Computed values

Q: What does GGA-PBEsol give for HfAg2In intermetallic in Fm-3m?
A: The D_calc is 11.42 g/cm^3, the mean nearest-neighbor separation is 2.886 Å, the unit cell dimension a is 6.665 Å and the mean Ag-site bond distance (CN = 8) is 2.886 Å.